crystal & space group & case & method & remark & energy relative to the P-62m order with 50% unlike pairs [meV/atom] \\
\hline
Al$_6$CoGe$_2$ & P-62m, no. 189 & P-62m ordered phase, 42% dissimilar pairs & LDA & doubtful: it includes the strain energy of another functional's geometry & 158.9 \\
As$_2$Mg$_6$Mn & P3, no. 143 & - & mBEEF & doubtful: it includes the strain energy of another functional's geometry & 31.90 \\
GeSb$_2$Zr$_6$ & P-62c, no. 190 & - & r²SCAN-L & doubtful: it includes the strain energy of another functional's geometry & 80.07 \\
CuIn$_6$Sb$_2$ & P-6, no. 174 & - & PET-OMAD-S (machine-learned potential) & - & 23.27 \\